First-principles data

Au in Fm-3m, free-standing 1.43 nm thick (111) film, 6 atomic layers, 300 K, current along [1-21]; PBEsol + non-self-consistent spin-orbit coupling on rescaled r2SCAN geometries (remark: not checked against measurements); ballistic electrical conductance per unit width with a rigid -0.2 eV shift of the Fermi level: 15.3 G₀/nm; ballistic electrical conductance per unit width with a rigid -0.1 eV shift of the Fermi level: 15.6 G₀/nm; ballistic electrical conductance per unit width with a rigid +0.1 eV shift of the Fermi level: 15.9 G₀/nm; ballistic electrical conductance per unit width with a rigid +0.2 eV shift of the Fermi level: 16.4 G₀/nm
MoP in P-6m2, free-standing 1.78 nm thick (11-20) film, 11 atomic layers, 300 K, current along [1-100]; RPBE on rescaled r2SCAN geometries (remark: not checked against measurements; functionals differ widely on its moments); ballistic electrical conductance per unit width with a rigid -0.2 eV shift of the Fermi level: 7.94 G₀/nm; ballistic electrical conductance per unit width with a rigid -0.1 eV shift of the Fermi level: 8.47 G₀/nm; ballistic electrical conductance per unit width with a rigid +0.1 eV shift of the Fermi level: 7.96 G₀/nm; ballistic electrical conductance per unit width with a rigid +0.2 eV shift of the Fermi level: 6.68 G₀/nm
titanium disilicide in No. 70, freestanding 2.98-nm-thick (001)-oriented thin film, [1-10] transport at 300 K, thickness of 14 atomic layers, lattice parameters ordered a < b < c; PBEsol on rescaled r2SCAN geometries (remark: not checked against measurements); Sharvin conductance per unit width: 18.1 G₀/nm; specific ballistic conductance G_b/A: 0.471 ×10¹⁵ S/m²; Sharvin conductance per unit area relative to the bulk value: 0.755; σ/σ_bulk (same constant τ): 0.561
iridium in No. 225, freestanding 0.68-nm-thick (110)-oriented thin film, 5 atomic planes, ordered array of 9.5 Cl adatoms per nm² on the upper surface, at 300 K, current flow in the [001] direction; PBEsol + non-self-consistent spin-orbit coupling on rescaled r2SCAN geometries (remark: not checked against measurements; functionals differ widely on its moments; the adsorbed atoms are so close that they probably repel and overlap); ballistic electrical conductance per unit width with a rigid -0.2 eV shift of the Fermi level: 8.48 G₀/nm; ballistic electrical conductance per unit width with a rigid -0.1 eV shift of the Fermi level: 8.78 G₀/nm; ballistic electrical conductance per unit width with a rigid +0.1 eV shift of the Fermi level: 9.26 G₀/nm; ballistic electrical conductance per unit width with a rigid +0.2 eV shift of the Fermi level: 8.81 G₀/nm
nickel monosilicide in No. 62, freestanding 0.5-nm-thick (010)-oriented thin film, 3 ML, T = 300 K, I ∥ [001]; PBEsol on rescaled r2SCAN geometries (remark: not checked against measurements); ballistic electrical conductance per unit width with a rigid -0.2 eV shift of the Fermi level: 4.09 G₀/nm; ballistic electrical conductance per unit width with a rigid -0.1 eV shift of the Fermi level: 4.13 G₀/nm; ballistic electrical conductance per unit width with a rigid +0.1 eV shift of the Fermi level: 5.22 G₀/nm; ballistic electrical conductance per unit width with a rigid +0.2 eV shift of the Fermi level: 5.67 G₀/nm
molybdenum disilicide in No. 139, freestanding 1.17-nm-thick (001)-oriented thin film, 9 atomic layers thick, terminated on each side by Si 1.29 Å above the next Mo plane before relaxation, current in the [110] direction at 300 K; PBEsol on rescaled r2SCAN geometries (remark: not checked against measurements); ballistic electrical conductance per unit width with a rigid -0.2 eV shift of the Fermi level: 7.45 G₀/nm; ballistic electrical conductance per unit width with a rigid -0.1 eV shift of the Fermi level: 3.68 G₀/nm; ballistic electrical conductance per unit width with a rigid +0.1 eV shift of the Fermi level: 5.69 G₀/nm; ballistic electrical conductance per unit width with a rigid +0.2 eV shift of the Fermi level: 7.44 G₀/nm
Os in P63/mmc, free-standing 1.19 nm thick (10-10) film, 10 atomic layers, both faces Os-terminated and cut 0.79 Å above the next layer, 300 K, current along [1-210]; r²SCAN (remark: not checked against measurements; magnetic here, unlike the bulk, perhaps spuriously; functionals differ widely on its moments); Sharvin conductance per unit width: 20.3 G₀/nm; specific ballistic conductance G_b/A: 1.33 ×10¹⁵ S/m²; Sharvin conductance per unit area relative to the bulk value: 1.13; σ/σ_bulk (same constant τ): 0.891; ratio of majority-spin to total ballistic conductance: 51 %
copper in No. 225, freestanding 1.24-nm-thick (111)-oriented thin film, 6 atomic planes, ordered array of 9 F adatoms per nm² on the upper surface, at 300 K, current flow in the [1-21] direction; r²SCAN (remark: not checked against measurements); ballistic electrical conductance per unit width with a rigid -0.2 eV shift of the Fermi level: 14.6 G₀/nm; ballistic electrical conductance per unit width with a rigid -0.1 eV shift of the Fermi level: 15.2 G₀/nm; ballistic electrical conductance per unit width with a rigid +0.1 eV shift of the Fermi level: 15.4 G₀/nm; ballistic electrical conductance per unit width with a rigid +0.2 eV shift of the Fermi level: 15.9 G₀/nm
Rh in Fm-3m, free-standing 1.33 nm thick (100) film, 7 atomic layers, 300 K, current along [011]; PBEsol on rescaled r2SCAN geometries (remark: not checked against measurements); Sharvin conductance per unit width: 30.0 G₀/nm; specific ballistic conductance G_b/A: 1.76 ×10¹⁵ S/m²; Sharvin conductance per unit area relative to the bulk value: 0.755; σ/σ_bulk (same constant τ): 0.608
WC in P-6m2, free-standing 1.77 nm thick (10-10) film, 14 atomic layers, unlike faces with the top one C-terminated, 300 K, current along [1-210]; PBEsol + non-self-consistent spin-orbit coupling on rescaled r2SCAN geometries (remark: not checked against measurements; functionals differ widely on its moments); Sharvin conductance per unit width: 13.3 G₀/nm; specific ballistic conductance G_b/A: 0.588 ×10¹⁵ S/m²; Sharvin conductance per unit area relative to the bulk value: 1.97; σ/σ_bulk (same constant τ): 1.99
RhAl in Pm-3m, free-standing 1.05 nm thick (110) film, 5 atomic layers, with 8 H atoms/nm² adsorbed in an ordered layer on the top face, 300 K, current along [1-10]; PBEsol on rescaled r2SCAN geometries (remark: not checked against measurements); Sharvin conductance per unit width: 5.21 G₀/nm; specific ballistic conductance G_b/A: 0.384 ×10¹⁵ S/m²; Sharvin conductance per unit area relative to the bulk value: 0.908; σ/σ_bulk (same constant τ): 0.743; ballistic conductance normalised by that of the bare film for the same transport direction: 0.988
AlIr in No. 221, freestanding 0.64-nm-thick (110)-oriented thin film, 3 atomic planes, ordered array of 7.9 H adatoms per nm² on the upper surface, at 300 K, current flow in the [1-10] direction; PBEsol on rescaled r2SCAN geometries (remark: not checked against measurements); Sharvin conductance per unit width: 4.33 G₀/nm; specific ballistic conductance G_b/A: 0.529 ×10¹⁵ S/m²; Sharvin conductance per unit area relative to the bulk value: 1.65; σ/σ_bulk (same constant τ): 1.12; ballistic conductance normalised by that of the bare film for the same transport direction: 0.612